DFT results

Formula; Symmetry; Case; experimental value; Method; Remark; Result
GaAlN2; P3m1; +4.5% biaxial strain in the (0001) plane, other dimensions held; -; GLLB-SC; -; electron band mass 0.23 m_e
LaFe3Si2; P6/mmm; no spin; -; DFT-PBE; doubtful; D(E) averaged from about 0.4 eV below to about 0.4 eV above E_F 1.448 states/eV per atom
wurtzite ZnS; -; -0.5% biaxial strain in the (0001) plane; unstrained ZnS (2H, P63mc): band gap = 3.91 eV (2 K, gap at Gamma); GW (G₀W₀@PBE); -; computed min. direct gap 3.228 eV
Cs2PtC2; P-3m1; +4.5% uniaxial strain along [0001], other dimensions held; -; DFT-PBEsol; -; computed bandgap energy 1.6 eV